[Ba(OH)$_2$(H$_2$O)$_5$] dissolved in water, distorted capped trigonal prismatic, singlet / B3LYP-D4/C-PCM with no outer waters / shortest bond length from Ba to hydroxide: 2.612 Å / longest bond length from Ba to hydroxide: 2.726 Å / shortest bond length from Ba to water: 2.786 Å / longest bond length from Ba to water: 2.962 Å